Computed values

compound; symmetry; experiment; theory; bulk modulus K [GPa]
monoclinic InGa2AlSb3As; Cm, monoclinic; -; PET-OMAD-S (machine-learned potential); 48
tetragonal NaAg2CuI4; P-42m, tetragonal; -; GGA-PBE; 23
tetragonal Cs2SnBr5Cl; I4mm, tetragonal; -; PET-OMat-S (machine-learned potential); 8
monoclinic HfZr7C3N5; Cm, monoclinic; -; PET-OMat-S (machine-learned potential); 234
Al3InN2As2; P3m1; -; MACE-MPA-0 (machine-learned potential); 90
H4MgZnO4; C2/m; -; MACE-MPA-0+D3(BJ) (machine-learned potential); 71
monoclinic AlInGaAs3; Cc, monoclinic; -; GFN1-xTB (tight binding); 54
orthorhombic BaSrHf2O6; Cmmm, orthorhombic; -; PBEsol+U; 162
monoclinic Pt2STe; P2_1/m, monoclinic; -; PET-OMAD-S (machine-learned potential); 74
orthorhombic Ba2InBi; Amm2, orthorhombic; -; GGA-PBE; 25
trigonal AuCdSn2; P-3m1, trigonal; -; GGA-PBEsol; 63
Al3InPAs3; Amm2; -; SevenNet-l3i5 (machine-learned potential); 64
trigonal Zn3SeTe2; P3m1, trigonal; -; GGA-PBEsol; 54
cubic Mg4SnPbO8; F-43m, cubic; -; GGA-PBE; 133
monoclinic In4NPAs2; Cm, monoclinic; -; GGA-PBE; 61
monoclinic Ta3Nb4VC5N3; Cm, monoclinic; -; MACE-MPA-0 (machine-learned potential); 294
monoclinic CdIn2Se2S2; C2, monoclinic; -; MACE-MPA-0+D3(BJ) (machine-learned potential); 35
Mg2Ga3AlO8; R-3m; -; SevenNet-l3i5+D3(BJ) (machine-learned potential); 173
cubic aluminum antimonide; F-43m, cubic; bulk modulus = 58 GPa (zincblende); r²SCAN; 56
CaAg; R-3m; -; DFT-LDA; 52
trigonal FePtNi; P3m1, trigonal; -; PET-OMat-S (machine-learned potential); 194
AuCuSn2; Pnnm; -; MACE-MPA-0 (machine-learned potential); 74
tetragonal CuAgI2; P-4m2, tetragonal; -; MACE-MPA-0 (machine-learned potential); 32
tetragonal Al5P4As; I-4, tetragonal; -; PET-OMAD-S+D3(BJ) (machine-learned potential); 84
monoclinic BaNCSI; P2_1/m, monoclinic; -; MACE-MPA-0+D3(BJ) (machine-learned potential); 28
rhombohedral GaAl2InO6; R3, rhombohedral; -; SevenNet-l3i5 (machine-learned potential); 196
rhombohedral Ti2CO; R-3m, rhombohedral; -; GGA-PBEsol; 243
cubic Zn4Te3Se; P-43m, cubic; -; PBE+U; 45
tetragonal Li2GaPTe; P4/mmm, tetragonal; -; SevenNet-0 (machine-learned potential); 42
rhombohedral HfZr4N5; R-3m, rhombohedral; -; MACE-MPA-0 (machine-learned potential); 255
cubic CsRbNaScF6; F-43m, cubic; -; SevenNet-l3i5+D3(BJ) (machine-learned potential); 38
Sr3Ca2O5; C2/m; -; SevenNet-0+D3(BJ) (machine-learned potential); 89